1. AlN(0001), with three F for every four top Al atoms, recoil ejection of AlF from the surface, kick along the outward normal to the group AlF as a whole, which has 3 Al-N bonds to the surface and whose Al lies 1.67 Å below the highest atom, 1.00 nm² cell at 0 K, one trajectory after a recoil of 13.59 eV: r²SCAN molecular dynamics Δz(AlF, t = 7.2 fs) 0.53 Å, Δz(AlF, t = 14.85 fs) 1.04 Å, Δz(AlF, t = 23.82 fs) 1.53 Å, Δz(AlF, t = 36.22 fs) 2.04 Å, Δz(AlF, t = 55.01 fs) 2.55 Å, Δz(AlF, t = 77.46 fs) 3.05 Å